DFT results

mBEEF run on TiNbSi [P-62m] finished: near-Fermi-level density of states (DOS, window half-width ≈ 0.2 eV) = 0.747 states/eV per atom
DFT-LDA run on TiVGe(100) surface [#129], 10.6 Å slab finished: near-Fermi-level density of states (DOS, window half-width ≈ 0.2 eV) = 0.942 states/eV per atom
DFT (PBEsol) run on W₂Cr(001) surface [#63], 6.5 Å slab finished: near-Fermi-level density of states (DOS, window half-width ≈ 0.2 eV) = 1.021 states/eV per atom
MGGAC run on Zr₄NiCu(100) surface [#97], 13.1 Å slab (remark: doubtful: the average over energy may be far from the value at the Fermi level itself, and can even change the other way) finished: near-Fermi-level density of states (DOS, window half-width ≈ 0.2 eV) = 1.049 states/eV per atom
r2SCAN meta-GGA run on La₂RhSe [#166] finished: near-Fermi-level density of states (DOS, window half-width ≈ 0.2 eV) = 0.613 states/eV per atom, Fermi-surface average of v_F = 4.056 10⁵ m/s
DFT (PBEsol) run on Sc₃ZnN(110) surface [#63], 9.4 Å slab finished: near-Fermi-level density of states (DOS, window half-width ≈ 0.2 eV) = 0.881 states/eV per atom
HISS run on CaV2Ga4 [I4/mmm] finished: near-Fermi-level density of states (DOS, window half-width ≈ 0.2 eV) = 0.291 states/eV per atom
DFT-LDA run on ordered Sr₂.₅Ca₀.₅Zn₂(110) surface [#123], 8.2 Å slab finished: near-Fermi-level density of states (DOS, window half-width ≈ 0.2 eV) = 0.822 states/eV per atom
DFT (PBEsol) run on YAuBi₂, (101) film, thickness ≈ 8 Å, indexed as {112} in the underlying tetragonal cell finished: near-Fermi-level density of states (DOS, window half-width ≈ 0.2 eV) = 0.495 states/eV per atom
optPBE-vdW run on Mn2Ga2Sn [P-3m1], (0001) surface, 5.0 Å film finished: near-Fermi-level density of states (DOS, window half-width ≈ 0.2 eV) = 0.785 states/eV per atom, spin polarisation of the electronic states near the Fermi level = -65.10 %, maximum local spin moment = 3.530 μB
HSE06 hybrid DFT run on Ge₃Te₄, (001) film, around 12 Å in thickness finished: near-Fermi-level density of states (DOS, window half-width ≈ 0.2 eV) = 0.255 states/eV per atom
DFT (PBEsol) run on InSn(110) surface [#141], 5.1 Å slab finished: near-Fermi-level density of states (DOS, window half-width ≈ 0.2 eV) = 0.534 states/eV per atom